[r2SCAN] HfZrO4 (Pc), interstitial N, polar orthorhombic phase, Hf and Zr in alternate (001) planes, charge +1 (remark: such values missed their lab check, which had only other elements): Zr 3d E_B(defective) − E_B(pristine) in the initial-state picture for an atom 2.1 Å from the defect centre = -0.22 eV, initial-state Zr 3d BE shift vs. pristine bulk (one atom at 3.2 Å from the defect center, lower-valued of 2 distinct environments there) = 0.16 eV, initial-state Zr 3d core-level shift (CLS, binding-energy scale) from pristine bulk for one atom in the shell 3.2 Å from the defect center, higher in value of the shell's 2 site classes = 0.29 eV
[r2SCAN] baddeleyite (ZrO₂), V_Zr–F_O center, charge -3, on the O site with 3 Zr at 2.05 to 2.16 Å (remark: such values missed their lab check, which had only other elements): Zr 3d E_B(defective) − E_B(pristine) in the initial-state picture for an atom 2.7 Å from the defect centre = -0.36 eV, Zr 3d E_B(defective) − E_B(pristine) in the initial-state picture for an atom 3.0 Å from the defect centre = -0.22 eV, Zr 3d E_B(defective) − E_B(pristine) in the initial-state picture for an atom 3.2 Å from the defect centre = -0.91 eV, Zr 3d E_B(defective) − E_B(pristine) in the initial-state picture for an atom 3.4 Å from the defect centre = -0.88 eV